When Cs2SrSn2Se4 (010) in C2/m (d_slab = 8.5 Å) is calculated with SG4 (remark: doubtful: the cells may differ in a second way, such as a distortion that only some of them made, so their differences needn't come from the stated change), the surface energy σ is 0.29 J/m2.
We ran DFT (PBEsol) on Ag2V3S6Te (10-10) in P-62m (d_slab = 14.1 Å) and found that its surface energy σ is 1.13 J/m2.
When the (11-20) surface of MgZn3SSe3 in P3m1 (6.0 Å film) is calculated with r2SCAN meta-GGA, the surface energy σ is 0.43 J/m2.
We ran HSE06 hybrid DFT on the (010) surface of Mg2Y3Au3In in Amm2 (6.5 Å film) (remark: doubtful: it includes the strain energy of another functional's geometry) and found that its surface energy σ is 1.39 J/m2.